compound, case, method, remark, overall reaction energy per atom removed [eV]
"chlorinated monoclinic HfO2(-111), with 9.2 Cl per nm²", "reaction Hf* + 4 Cl* + 2 NH3(g) → Hf vacancy + HfCl4(NH3)2(g) at a top Hf atom (originally bonded to 4 O and 3 Cl), 1.31 nm² cell", r2SCAN+rVV10, not checked against measurements; includes the strain of a crowded layer; may include a rearrangement of the surface, -0.55